Calculated properties

NiAlF6 [R-3], element: Li by r²SCAN+U → average binding energy Eb of Li in the voids of the host lattice 6.05 eV atom⁻¹, mean lithium intercalation potential 6.05 V, volumetric strain ΔV/V0 due to filling with Li 7.8 %, incorporated Li content x (atoms/f.u.) 1, energy above the convex hull of competing phases when fully loaded with lithium 32 meV/atom
Cr3O8 [Pnnm, No. 58], element: Li by r²SCAN+U → average binding energy Eb of Li in the voids of the host lattice 4.73 eV atom⁻¹, mean lithium intercalation potential 4.73 V, volumetric strain ΔV/V0 due to filling with Li -7.5 %, incorporated Li content x (atoms/f.u.) 0.5, energy above the convex hull of competing phases when fully loaded with lithium 33 meV/atom